DFT results

r2SCAN run on amorphous-phase InGaZnO4, O atom (neighbours Ga at 1.85 Å (which has 4 O), Ga at 1.95 Å (5 O), In at 2.11 Å (4 O); 2.51 Å from the defect) at an O vacancy (charge +1; the missing O was bonded to 3 In and 1 Ga; nearest metals In at 2.1 Å, In at 2.2 Å, In at 2.3 Å, Ga at 2.3 Å and Ga at 3.3 Å) (remark: a learned potential made the glass; it may ionize in a larger cell; this form is never the stable one in HSE06) finished: s-channel spin population in the atom's projector augmented-wave sphere = 0.007 electrons, on-site p spin magnetisation within the PAW radius = 0.031 electrons
optB86b-vdW run on polar α-In2Se3-type monolayer Ga2S3 covered with a monolayer of SnS2, (1×1)/(1×1) cell, lattice mismatch taken up by the polar layer, its dipole and fourfold-coordinated side facing SnS2 (remark: not checked against measurements) finished: absolute VBM position (referenced to the vacuum above) = -5.734 eV, conduction-band minimum (CBM) measured from the upper-surface vacuum level = -5.379 eV
RPA+rSE@PBEsol//r²SCAN+rVV10 run on HfCl4 adsorbed on bare InP(110), coverage 0.68 per nm², intact (remark: not checked against measurements) finished: adsorption energy (negative if bound) = -1.53 eV
r²SCAN+rVV10 on rescaled rev-vdW-DF2 geometries run on Br_Ru in Ru(10-11) (site depth 4.4 Å) (remark: the same calculation in rev-vdW-DF2 missed its lab check on pure metals) finished: substitution energy ΔE_sub (Br source: HBr gas minus 0.5 H2, Ru sink: solid Ru) = 4.54 eV